Simulation summary

Q: What does r²SCAN+rVV10 give for bis(ethylcyclopentadienyl)ruthenium adsorbed on a full inhibitor layer of octylphosphonic acid (bound by OctPO3H2 → PC8H18O3* + ½ H2; 5.7 per nm²) on Ru (0001), bare (1.57 nm² cell) (remark: not checked against measurements; includes a rearrangement of the surface)?
A: The non-dissociative adsorption energy (negative if bound) is -0.46 eV.

Q: What does r²SCAN+rVV10 give for AlCl3 adsorbed on a full inhibitor layer of aniline (bound by aniline → C6H6N* + ½ H2; 2.6 per nm²) on Mo (110), bare (1.54 nm² cell) (remark: not checked against measurements)?
A: The non-dissociative adsorption energy (negative if bound) is -1.89 eV.

Task: estimate the rev-vdW-DF2//r²SCAN+rVV10 result for bis(tert-butylimido)bis(dimethylamido)molybdenum adsorbed on amorphous HfO2 surface with an OH density of 6.7 nm⁻² (2.39 nm² cell) (remark: not checked against measurements; one patch of a glass that a learned potential made).
Answer: non-dissociative adsorption energy (negative if bound) -1.23 eV

Q: What does optB88-vdW//r²SCAN+rVV10 give for MoO2Cl2 adsorbed on a full inhibitor layer of bis(dimethylamino)dimethylsilane (bound by SiMe2(NMe2)2 + H* → SiC4H12N* + C2H7N; 2.0 per nm²), less one molecule per cell, on amorphous MoO3 with 4.1 OH per nm² (a model of molybdenum's native oxide) (1.46 nm² cell) (remark: not checked against measurements; one patch of a glass that a learned potential made)?
A: The non-dissociative adsorption energy (negative if bound) is -0.84 eV.

Q: What does RPBE//r²SCAN+rVV10 give for bis(ethylcyclopentadienyl)ruthenium adsorbed on W(110), with half a layer of O in threefold hollows (2×1) (1.13 nm² cell) (remark: not checked against measurements)?
A: The non-dissociative adsorption energy (negative if bound) is 0.49 eV.

Q: What does rev-vdW-DF2//r²SCAN+rVV10 give for tetrakis(dimethylamido)hafnium adsorbed on β-Si3N4(0001) terminated with 6.0 Cl/nm² and 6.0 NH/nm² (1.50 nm² cell) (remark: not checked against measurements)?
A: The non-dissociative adsorption energy (negative if bound) is -0.52 eV.

Q: What does optB88-vdW//r²SCAN+rVV10 give for MoO2Cl2 adsorbed on a full inhibitor layer of benzoic acid (bound by PhCOOH + OH* → C7H5O2* + H2O; 3.4 per nm²) on amorphous SiO2 surface with an OH density of 4.1 nm⁻² (1.45 nm² cell) (remark: not checked against measurements; one patch of a glass that a learned potential made; the slab has a lower form)?
A: The non-dissociative adsorption energy (negative if bound) is -0.57 eV.

Q: What does HSE06-D3(BJ)//r²SCAN+rVV10 give for (1-ethyl-1,4-cyclohexadiene)(ethylbenzene)ruthenium adsorbed on bare noncrystalline Al2O3 (1.11 nm² cell) (remark: not checked against measurements; crowded by its periodic images; includes a rearrangement of the surface; one patch of a glass that a learned potential made)?
A: The non-dissociative adsorption energy (negative if bound) is -1.98 eV.

Q: What does rev-vdW-DF2//r²SCAN+rVV10 give for tricarbonyl(1,3-cyclohexadiene)ruthenium adsorbed on a full inhibitor layer of 3-hexyne (bound by hexyne → C6H9* + ½ H2; 2.8 per nm²) on bare TiN(100) (1.78 nm² cell) (remark: not checked against measurements)?
A: The non-dissociative adsorption energy (negative if bound) is -0.36 eV.

Q: What does optB88-vdW//r²SCAN+rVV10 give for HfCl4 adsorbed on a full inhibitor layer of 1-hexene (bound by BuCHCH2 → C6H11* + ½ H2; 2.7 per nm²), less one molecule per cell, on Cu (111), bare (1.48 nm² cell) (remark: not checked against measurements; the inhibitors move aside, over an unknown barrier)?
A: The non-dissociative adsorption energy (negative if bound) is -1.33 eV.

Task: estimate the optB88-vdW//r²SCAN+rVV10 result for MoO2Cl2 adsorbed on a full inhibitor layer of 3-hexyne (bound by hexyne + H* → C6H11*; 2.8 per nm²) on wurtzite-structure (B4) CoO(0001) with 5.7 bridging OH per nm², standing in for the native oxide of cobalt (1.40 nm² cell) (remark: not checked against measurements; this method nearly closes the oxide's gap).
Answer: non-dissociative adsorption energy (negative if bound) -0.65 eV

Task: estimate the rev-vdW-DF2//r²SCAN+rVV10 result for MoO2Cl2 adsorbed on a full inhibitor layer of (dimethylamino)trimethylsilane (bound by SiMe3(NMe2) + H* → SiC3H9* + C2H7N; 3.3 per nm²) on Si0.5Ge0.5(100), with OH on each dimer's Si and H on its Ge, on alternate sides of the row (1.22 nm² cell) (remark: not checked against measurements; one random arrangement of the alloy).
Answer: non-dissociative adsorption energy (negative if bound) -0.36 eV

Task: estimate the optB88-vdW//r²SCAN+rVV10 result for tetrakis(dimethylamido)hafnium adsorbed on a full inhibitor layer of bis(dimethylamino)dimethylsilane (bound by SiMe2(NMe2)2 + H* → SiC4H12N* + C2H7N; 1.9 per nm²) on disordered RuO2 layer on Ru(0001), with 3.8 OH per nm² (a model of ruthenium's native oxide) (1.57 nm² cell) (remark: not checked against measurements; a surface atom is drawn up, over an unknown barrier; includes a rearrangement of the surface; its electronic state is in doubt; one patch of a glass that a learned potential made).
Answer: non-dissociative adsorption energy (negative if bound) -1.13 eV

Q: What does rev-vdW-DF2//r²SCAN+rVV10 give for bis(cyclopentadienyl)ruthenium adsorbed on Ir (111), bare (1.02 nm² cell) (remark: this method missed its lab check on desorption; crowded by its periodic images; the adsorbed molecule has a nearly broken bond)?
A: The non-dissociative adsorption energy (negative if bound) is -2.05 eV.

Q: What does r²SCAN+rVV10 give for tetrakis(dimethylamido)hafnium adsorbed on a full inhibitor layer of butylphosphonic acid (bound by BuPO3H2 → PC4H10O3* + ½ H2; 5.4 per nm²) on bare Co(0001) (1.47 nm² cell) (remark: not checked against measurements)?
A: The non-dissociative adsorption energy (negative if bound) is -0.58 eV.